Computed values

Calculations on the hexagonal C(0001)/Ca₂SnO₄(010) interface with r2SCAN+rVV10 (remark: this method failed a lab check: work of separation) yield a work of separation W_sep of 0.403 J/m2.